{"formula": "tetragonal Co₁₀Pt₂₀BP₄", "sg": "P4/m, No. 83", "xc": "DFT (r2SCAN)", "bulk modulus [GPa]": 224}
{"formula": "Bi2O2S", "sg": "Pnnm", "xc": "r2SCAN+rVV10", "magnetic moment per atom [μ_B/atom]": 0.0}
{"formula": "cubic Tl₄MoO₅", "sg": "P2₁3, No. 198", "xc": "DFT (r2SCAN)", "ρ [g/cm3]": 6.58, "formation energy ΔE_cp relative to the most competing phases [meV per atom]": 35, "cohesive energy per atom [eV/atom]": 4.14}
{"formula": "orthorhombic NaSr₄CuSb₂Te₂", "sg": "Pmmn, No. 59", "case": "neutral vacancy on the Te sublattice (V_Te), tellurium chemical potential at its upper limit", "xc": "r2SCAN+rVV10", "E_f [eV]": 4.6}
{"formula": "orthorhombic Mg₆NiFeO₈", "sg": "Immm, No. 71", "xc": "r2SCAN+U", "ρ [g/cm3]": 4.29, "formation energy ΔE_cp relative to the most competing phases [meV per atom]": 23}
{"formula": "orthorhombic ThNi₃", "sg": "Cmcm, No. 63", "xc": "r2SCAN+rVV10", "bulk modulus [GPa]": 121}
{"formula": "rhombohedral TiAl₈C₇", "sg": "R3̄m, No. 166", "xc": "DFT (r2SCAN)", "magnetic moment per atom [μ_B/atom]": 0.0}
{"formula": "trigonal Hg₆SnAs₂S₂F₆", "sg": "P3m1, No. 156", "xc": "DFT (r2SCAN)", "formation energy [eV/atom]": -1.3}
{"formula": "orthorhombic TaAlB₄", "sg": "Immm, No. 71", "case": "H interstitial (Hᵢ)", "xc": "DFT (r2SCAN)", "change in total magnetization of the cell upon insertion of one H atom [μB]": 0.00}
{"formula": "Cs4Ni2Te5S", "sg": "C2", "xc": "hybrid DFT (HSE06)", "computed direct gap E_g^dir [eV]": 1.57, "computed E_g^SOC [eV]": 1.18}
{"formula": "Cu2MgTiO4", "sg": "Pmn21", "xc": "DFT (r2SCAN)", "ρ [g/cm3]": 4.61, "formation energy ΔE_cp relative to the most competing phases [meV per atom]": 193, "cohesive energy per atom [eV/atom]": 5.22}
{"formula": "monoclinic KSc₃S₅", "sg": "C2/m, No. 12", "xc": "r2SCAN+rVV10", "ρ [g/cm3]": 2.74, "formation energy ΔE_cp relative to the most competing phases [meV per atom]": 9, "cohesive energy per atom [eV/atom]": 5.37}
{"formula": "orthorhombic AlSi₂C₂N", "sg": "Cmc2₁, No. 36", "xc": "DFT (r2SCAN)", "ρ [g/cm3]": 3.23, "formation energy ΔE_cp relative to the most competing phases [meV per atom]": 84, "cohesive energy per atom [eV/atom]": 6.15}
{"formula": "triclinic Ta₂Mo₁₆H₃Te₂₄", "sg": "P1̄, No. 2", "xc": "DFT (r2SCAN)", "formation energy [eV/atom]": -0.3}
{"formula": "LiNi8Ga3O16", "sg": "P-4m2", "case": "(001) surface", "xc": "RPBE", "E_ads of OH (RPBE) [eV]": 1.06, "E_ads of OOH (RPBE) [eV]": 3.85, "OH adsorption energy minus OOH adsorption energy using the RPBE functional [eV]": -2.79}
{"formula": "orthorhombic B₃AsO₆", "sg": "P2₁2₁2₁, No. 19", "xc": "hybrid DFT (HSE06)", "computed direct gap E_g^dir [eV]": 6.71}
{"formula": "orthorhombic CuHgAlTe₃", "sg": "C222₁, No. 20", "xc": "r2SCAN+rVV10", "formation energy [eV/atom]": -0.3}
{"formula": "orthorhombic LuGe₂O₅F", "sg": "Pnma, No. 62", "xc": "DFT (r2SCAN)", "ρ [g/cm3]": 7.36, "formation energy ΔE_cp relative to the most competing phases [meV per atom]": 72, "cohesive energy per atom [eV/atom]": 5.56}
{"formula": "trigonal CaZn₂N₂", "sg": "P3̄m1, No. 164", "case": "neutral vacancy on the N sublattice (V_N)", "xc": "DFT (r2SCAN)", "ΔM_tot per vacancy [μB]": 0.00}
{"formula": "cubic CuIn₅Se₄S₄", "sg": "F4̄3m, No. 216", "xc": "r2SCAN+rVV10", "magnetic moment per atom [μ_B/atom]": 0.0}
{"formula": "orthorhombic Y₃IrC", "sg": "Pnma, No. 62", "xc": "DFT (r2SCAN)", "computed energy gap [eV]": 0.0}
{"formula": "C16 Zr2Ni", "sg": "I4/mcm", "case": "(110) surface, no spin", "xc": "DFT (r2SCAN)", "surface energy σ [J/m^2]": 2.0}
{"formula": "orthorhombic AuNb₂₉N₅₀(010) slab", "sg": "Amm2, No. 38", "xc": "DFT (r2SCAN)", "surface energy σ [J/m^2]": 0.8}
{"formula": "ScTaC2", "sg": "Fd-3m", "xc": "DFT (r2SCAN)", "ρ [g/cm3]": 8.87, "formation energy ΔE_cp relative to the most competing phases [meV per atom]": -37, "cohesive energy per atom [eV/atom]": 7.63, "Fermi-level density of states [per eV per atom]": 0.13}
{"formula": "orthorhombic CoGaB", "sg": "Cmmm, No. 65", "xc": "DFT (r2SCAN)", "ρ [g/cm3]": 7.19, "cohesive energy per atom [eV/atom]": 4.71, "Fermi-level density of states [per eV per atom]": 0.349}
{"formula": "orthorhombic Sr₃TiN₃H", "sg": "Cmcm, No. 63", "xc": "r2SCAN+rVV10", "formation energy [eV/atom]": -1.1}
{"formula": "orthorhombic SrMgPd", "sg": "Pnma, No. 62", "xc": "DFT (r2SCAN)", "atomic volume [Å³/atom]": 25}
{"formula": "IrP3O9", "sg": "Cc", "xc": "hybrid DFT (HSE06)", "computed energy gap [eV]": 4.3}
{"formula": "corundum-type divanadium trioxide", "xc": "SCAN", "ρ [g/cm3]": 4.98, "experimental value": "density = 4.84 g/cm³"}
{"formula": "orthorhombic Sr₂CaO₃(102) slab", "sg": "Fddd, No. 70", "xc": "r2SCAN+rVV10", "surface energy σ [J/m^2]": 1.0}
{"formula": "tetragonal Nb₅Tc₄Ir", "sg": "P4/mmm, No. 123", "xc": "DFT (r2SCAN)", "ρ [g/cm3]": 10.84, "formation energy ΔE_cp relative to the most competing phases [meV per atom]": 59, "cohesive energy per atom [eV/atom]": 6.83, "Fermi-level density of states [per eV per atom]": 0.58}
{"formula": "tetragonal La₃Bi₅O₈I₈", "sg": "P4mm, No. 99", "xc": "r2SCAN+rVV10", "shear modulus μ [GPa]": 21, "Young's modulus [GPa]": 53}